Simulation summary

HSE06 (partly with r2SCAN force constants) + T-matrix and Boltzmann transport gives Pd on C's site in 4H-SiC (space group P63mc) (4H polytype, hexagonal (h) C site, neutral, 1e20 defects/cm³, averaged over directions) (remark: the same calculation in r2SCAN missed its lab check; from a small supercell, whose images affect the defect strongly) a kL (T = 200 K) of 202 W/m·K, a kL (T = 400 K) of 111 W/m·K and a kL (T = 600 K) of 81.4 W/m·K.